DFT results

r2SCAN with spin–orbit coupling gives orthorhombic Bi₂S₃ (remark: The undoped crystal's own electrons and holes change the coefficient by 10 μV/K or more up to 10¹⁸ per cm³ at 900 K, and the second set's often at heavier doping and lower temperature too. Those values hang on the gap, and on giving electrons and holes the same relaxation time. r2SCAN usually makes a gap too narrow. HSE06 gives these bands a gap of 1.46 eV) an intrinsic electron or hole concentration at 600 K of 2.5e+15 cm⁻³ and an intrinsic electron or hole concentration at 900 K of 2e+17 cm⁻³.